rev-vdW-DF2 predicts that the reaction MoCp2Cl2* → Mo(cyclo[CCHCHCHCH])CpCl2* + H* on Mo(110) precovered with 3.4 C2H5 per nm² (1.75 nm² cell) (remark: further bonds break past the saddle) has a dTS(C-H), breaking bond of 1.36 angstrom, a ν_imag of the transition state (magnitude, slab frozen) of 634 1/cm, a Bader charge on the adsorbate in the transition state (net) of -1.80 e and a change in forward activation energy on including zero-point energy of -0.13 eV. rev-vdW-DF2 gives the reaction Ru(C2H5)Cp(CO)2* + O* → Ru(C2H4)Cp(CO)2* + OH* on Ru(0001) precovered with 7.5 O per nm² (1.59 nm² surface supercell) a dTS(C-H), breaking bond of 1.55 angstrom, a d(H–O) at the transition state for the incipient bond of 1.12 angstrom, a ν_imag of the transition state (magnitude, slab frozen) of 834 1/cm and a change in forward activation energy on including zero-point energy of -0.26 eV. rev-vdW-DF2 gives the reaction Ir(hfac)(CO)2* → Ir(CF3C(O)CC(CF3)O)(CO)2* + H* on Ir(211) precovered with 1.1 hfac per nm² (1.82 nm² cell, hfac: hexafluoroacetylacetonate) a dTS(C-H), breaking bond of 1.53 angstrom, a ν_imag of the transition state (magnitude, slab frozen) of 918 1/cm, a Bader charge on the adsorbate in the transition state (net) of -0.68 e and a change in forward activation energy on including zero-point energy of -0.15 eV. rev-vdW-DF2 predicts that the reaction CH3CH2CH2CH2* → CH3CH2CH2CH* + H* on Rh(100) has a dTS(C-H), breaking bond of 1.61 angstrom, a ν_imag of the transition state (magnitude, slab frozen) of 762 1/cm, a Bader charge on the adsorbate in the transition state (net) of -0.13 e and a change in forward activation energy on including zero-point energy of -0.10 eV. rev-vdW-DF2 gives the reaction Cu(hfac)(cod)* → Cu(cyclo[CH2CH2CHCHCH2CHCHCH])(hfac)* + H* on Al-terminated θ-CuAl2(001) precovered with 13.7 H per nm² (1.83 nm² cell, cod: 1,5-cyclooctadiene, hfac: hexafluoroacetylacetonate) (remark: the surface itself rearranges; the layer rearranges into a higher form than its reference, and a lower one may exist; may include a further rebuilding of the surface) a dTS(C-H), breaking bond of 1.85 angstrom, a ν_imag of the transition state (magnitude, slab frozen) of 530 1/cm and a change in forward activation energy on including zero-point energy of -0.21 eV.